Computed values

We ran r2SCAN on Pt3Pd2In in Fddd and found that its atomic volume is 15.8 A^3/atom. We ran OFR2 on InAl3As2P2 in P3m1 and found that its atomic volume is 22.8 A^3/atom.